Within CCSD(T)//ωB97X-D3(BJ), the gas-phase electron-impact dissociative ionization e + MoF<sub>2</sub>(NH<sub>2</sub>) → MoF<sub>2</sub>⁺ + NH<sub>2</sub> + 2e (remark: not checked against measurements) is found to have a 0 K thermochemical threshold energy of 12.61 eV.
Within CCSD(T)//ωB97X-D3(BJ), the gas-phase dissociative electron attachment e⁻ + GaMe3(C2H4) → GaMe2(C2H4)⁻ + CH3 (remark: not checked against measurements) is found to have a 0 K thermochemical threshold energy of 1.61 eV.
Within r2SCAN-D4//ωB97X-D3(BJ), the gas-phase dissociative electron attachment e⁻ + MeSH → CH3 + SH⁻ (parent molecule: methanethiol) (remark: not checked against measurements) is found to have a 0 K thermochemical threshold energy of 0.71 eV.
the gas-phase dissociative electron attachment e⁻ + SnMe2(OH)2 → SnMe2(OH) + OH⁻ was studied in B2GP-PLYP-D3(BJ)//ωB97X-D3(BJ) (remark: not checked against measurements), where its 0 K thermochemical threshold energy equals 2.30 eV.
the gas-phase dissociative electron attachment e⁻ + Al(Me-amd) → Al⁻ + Me-amd (Me-amd: N,N'-dimethylacetamidinato) was studied in PBE0-D3(BJ)//ωB97X-D3(BJ) (remark: not checked against measurements), where its 0 K thermochemical threshold energy equals 3.73 eV.
the gas-phase ion-pair formation e⁻ + ZrCl4(PMe3) → ZrCl3(PMe3)⁺ + Cl⁻ + e⁻ was studied in PBE0-D3(BJ)//ωB97X-D3(BJ) (remark: not checked against measurements), where its 0 K thermochemical threshold energy equals 6.95 eV.
the gas-phase dissociative electron attachment e⁻ + InH2(OMe) → InH2 + OCH3⁻ was studied in r2SCAN-D4//ωB97X-D3(BJ) (remark: not checked against measurements), where its 0 K thermochemical threshold energy equals 1.73 eV.
Within CCSD(T)//ωB97X-D3(BJ), the gas-phase dissociative electron attachment e⁻ + C6H5Br → C6H4Br (SMILES Brc1[c]cccc1) + H⁻ (parent molecule: bromobenzene) (remark: not checked against measurements) is found to have a 0 K thermochemical threshold energy of 4.14 eV.
e + SnClBr<sub>2</sub> → Br + SnClBr+ + 2e (dissociative ionization, gas phase) was studied in PBE0-D3(BJ)//ωB97X-D3(BJ) (remark: not checked against measurements), where its 0 K thermochemical threshold energy equals 11.09 eV.
Within CCSD(T)//ωB97X-D3(BJ), the gas-phase ion-pair formation e⁻ + Ir(PMe3) → Ir⁻ + PMe3⁺ + e⁻ (remark: not checked against measurements) is found to have a 0 K thermochemical threshold energy of 9.03 eV.
the gas-phase dissociative electron attachment e⁻ + MoEtCl → MoEt⁻ + Cl was studied in PBE0-D3(BJ)//ωB97X-D3(BJ) (remark: not checked against measurements), where its 0 K thermochemical threshold energy equals 4.05 eV.
the gas-phase dissociative electron attachment e⁻ + Rh(allyl)(CO) → Rh(CO)⁻ + allyl was studied in B2GP-PLYP-D3(BJ)//ωB97X-D3(BJ) (remark: not checked against measurements), where its 0 K thermochemical threshold energy equals 1.49 eV.
Within r2SCAN-D4//ωB97X-D3(BJ), the gas-phase dissociative electron attachment e⁻ + GaH(OMe) → GaH + OCH3⁻ (remark: not checked against measurements) is found to have a 0 K thermochemical threshold energy of 1.02 eV.
Within ωB97M-V//ωB97X-D3(BJ), dissociative electron ionisation of an isolated NSi<sub>2</sub>H<sub>6</sub> molecule giving neutral SiH<sub>3</sub>NSiH<sub>2</sub>, H⁺ and 2 outgoing electrons (parent molecule: disilylaminyl radical) (remark: not checked against measurements) is found to have a 0 K thermochemical threshold energy of 15.17 eV.
Within r2SCAN-D4//ωB97X-D3(BJ), the gas-phase dissociative electron attachment e⁻ + IrCp(CNMe) → Ir(CNMe) + Cp⁻ (CNMe: methyl isocyanide) (remark: not checked against measurements; a ground state's spin is unsure) is found to have a 0 K thermochemical threshold energy of 1.48 eV.
the reaction IrF(CO)<sub>3</sub>(g) + e⁻ → IrF(CO)<sub>2</sub>(g) + CO⁺(g) + 2e⁻ was studied in r2SCAN-D4//ωB97X-D3(BJ) (remark: not checked against measurements), where its 0 K thermochemical threshold energy equals 15.33 eV.